Simulation summary

* CH3 adsorbed on Al-terminated θ-CuAl2(001) precovered with 2.2 dmap per nm², 1.83 nm² cell, dmap: 1-dimethylamino-2-propoxide: rev-vdW-DF2 (remark: this method missed its lab check on clean surfaces; the surface itself rearranges; the clean surface's cell may differ in width) adsorption energy difference from the bare surface (positive if weaker) 0.09 eV
* AlSb (aluminium antimonide) (F-43m, cubic), substitutional Au on the Al site at the Sb-core 90° Shockley partial, Burgers vector 1/6⟨112⟩, line along ⟨110⟩, glide plane (111), core structure: glide set, with the double-period reconstruction, one defect per 17.5 Å of line: r2SCAN (remark: this method missed its lab check in Si; includes the potential of a charged line, which depends on the cell) segregation energy to the dislocation with E_F at VBM + 0.31 eV, sign chosen so that positive means attraction 1.10 eV, segregation energy to the dislocation with E_F at VBM + 0.77 eV, sign chosen so that positive means attraction 1.22 eV
* hexagonal La2O3 (P-3m1), Fe on La's site, charge +2, spin 7/2, about Cs symmetry, nucleus: O with 1 Fe at 1.91 Å and 3 La at 2.61 to 2.85 Å, 1.91 Å from the atom with the most spin: DD-PBE0 on HSE06 geometries isotropic hyperfine interaction with the oxygen-17 nucleus -12.6 MHz, ¹⁷O anisotropic HFCC A_aniso (A∥ = A_iso + 2A_aniso) 2.22 MHz, ¹⁷O quadrupole coupling constant 0.40 MHz, integrated spin magnetization in the atom's Voronoi volume 0.446 electrons
* interstitial oxygen near the 4H-SiC(0001)/Al2O3 interface, 5.0 Å inside 4H-SiC at interface 2 with Al2O3 (C face, (000-1)), bonds to 1 C plus 2 Si in the +2 charge state and to 3 Si in the -2 charge state: HSE06 (remark: one site in one model; involves a charge that breaks a bond of the interface's own; this method missed its lab check) trap energy E_T − E_V for the -1/-2 transition, with respect to the a-Al2O3 valence band 5.52 eV, conduction band minimum of amorphous Al2O3 minus the (-1/-2) charge transition level -0.08 eV
* single Sr atom on freestanding 1T-PtS2 monolayer with two S vacancies at nearest sites on opposite faces, transition-state structure for through-plane migration across the sheet: r2SCAN+rVV10 ΔE_def(sheet) 3.97 eV
* (110) surface of CuCl, ligand transfer Cl* + Hdmae → dmae* + HCl (dmae = 2-dimethylaminoethoxide), which hands dmae to a top Cu atom (originally bonded to 3 Cl), 1.60 nm² surface cell: r2SCAN+rVV10 (remark: the saddle may be that of another motion; the whole slab distorted, so it may not be the real surface) ZPE(TS) − ZPE(separated reactants) -0.12 eV
* bare C-type (bixbyite) In2O3(111), etch step *OH + *OH → *O + H2O(g) (H2O forming from OH and a neighbouring OH; once the site has reacted with 2 HCl), 1.78 nm² surface cell: RPBE//r2SCAN+rVV10 (remark: not checked against measurements; the initial surface may have a lower form; the product is barely a minimum) energy barrier for the back reaction from the adsorbed product complex 0.04 eV
* C substituting for Si at the coincidence interface of tetragonal WSi2(110) with Ta-terminated WC-type TaN(0001), on the most loosely packed Si site, 0.71 nm²/solute, 4:9 matched surface cells, rotated 0.2°, TaN strained by 3.1%/2.3%: r2SCAN (remark: not checked against measurements; an idealized interface, with no sites tried inside the TaN; the solute relaxes over 1 Å off that site) ΔE_seg from a substitutional site in bulk WSi2 (negative = attractive) -2.02 eV
* GeS2 in the amorphous state, reaction S-S + HCl → S-Cl + H-S of one molecule with one S-S bond, at one 2.06 Å bond picked for a low product, with the attacked S bonded to 1 S and 1 Ge, and the leaving S to 1 S and 1 Ge at an angle of 114° to the bond: r2SCAN on r2SCAN+rVV10 geometries (remark: barely checked against measurements; a learned potential made the glass; probably about 0.2 eV too low, to judge by coupled cluster on molecules) TS energy (relative to the isolated molecule and bare glass) 1.85 eV, reaction barrier measured from the molecule's most stable state beside the bond 2.09 eV
* a single Al adatom at a B step (with a triangular microfacet), with Ni in every second site of its edge, of Al(111): r2SCAN+rVV10 (remark: this method missed its lab check on barriers; the adatom is metastable, as it's lower once it enters or rearranges the surface; a lower route may have been missed; probably depends on the cell's size; the clean slab's structure differs between functionals; the added element's arrangement is assumed) descent saddle-point energy for the hop mechanism, relative to the upper-edge adsorption site 0.189 eV, energy barrier for an adatom at the upper step edge to descend by exchange with a step-edge atom 0.189 eV
* LuCu2 (Imma, orthorhombic): LAK (remark: not checked against measurements) ballistic-limit conductance per cross-sectional area, current crossing the (111) plane 0.739 ×10¹⁵ S/m², direction-averaged specific Sharvin conductance 0.665 ×10¹⁵ S/m²
* alpha-cristobalite SiO2 (101) surface carrying 4.9 × 10¹⁴ single silanols/cm², band of the bend of CH bonded to two C and Ru (mixed with the C-C stretch of CH bonded to two C and Ru; the 3rd highest in wavenumber of 6 such; 2 modes per cell) at the reacting site after the step O-H* + RuCpEt(CO)2 → O-Ru(C5H5)(CO)2* + C2H6, cell area 1.6 nm²: PBEsol (remark: such values missed their lab check in r2SCAN+rVV10; the product may have lower forms) intensity-weighted band centre (harmonic) 1044 1/cm
* a-InGaO (In:Ga = 1:5), In atom (bonded to 6 O; 2.59 Å from the defect) at interstitial H (charge +1; as a hydroxyl; nearest metals Ga at 2.5 Å, In at 2.6 Å, Ga at 2.6 Å, Ga at 2.7 Å and In at 2.8 Å): r2SCAN (remark: such values missed their lab check, which had only other elements; a learned potential made the glass) ¹¹⁵In quadrupolar coupling constant C_Q -277 MHz, asymmetry parameter of the nuclear quadrupole interaction 0.87
* H/Ir(100) adlayer system with atomic H, surface cell area 1.19 nm²: r2SCAN+rVV10//rev-vdW-DF2 E_f per adsorbate at 0.8 nm⁻² (average, referenced to H2(g)) -0.79 eV, E_f per adsorbate at 2.5 nm⁻² (average, referenced to H2(g)) -0.80 eV, E_f per adsorbate at 5.0 nm⁻² (average, referenced to H2(g)) -0.80 eV, E_f per adsorbate at 7.6 nm⁻² (average, referenced to H2(g)) -0.81 eV, E_f per adsorbate at 10.1 nm⁻² (average, referenced to H2(g)) -0.82 eV, E_f per adsorbate at 13.4 nm⁻² (average, referenced to H2(g)) -0.83 eV
* 4H-SiC (P63mc), Au on Si's site, 4H polytype, charge +1, spin 1, on the hexagonal site of Si, about Cs symmetry, nucleus: C with 4 Si at 1.88 to 1.89 Å, 2.92 Å from the atom with the most spin: DD-PBE0 on HSE06 geometries (remark: the ground state is unsure) ¹³C Fermi contact term a 5.63 MHz, b(¹³C) (where A∥ = a + 2b) 1.83 MHz, integrated spin magnetization in the atom's Voronoi volume 0.033 electrons
* cluster of 6 gold atoms on hydroxylated monoclinic HfO2(-111) with 2.3 terminal OH per nm² and 2.3 bridging OH per nm², lowest-lying isomer found, unreacted with the support: r2SCAN+rVV10 (remark: this method missed its lab check; rests on an intact structure that is metastable against reacting with the surface; the flat form isn't level) cluster binding energy per atom vs. separated adatoms on the surface (positive = bound) 1.42 eV, binding energy of one atom to the rest of the adsorbed cluster, relative to an isolated adatom (positive if bound) 2.01 eV, excess energy per atom relative to the bulk metal 1.11 eV, average energy per atom needed to remove all atoms of the cluster from the surface to vacuum as free atoms 2.70 eV, energy to split into supported clusters of 4 and 2 atoms 0.35 eV, energy to split into supported clusters of 3 and 3 atoms 2.15 eV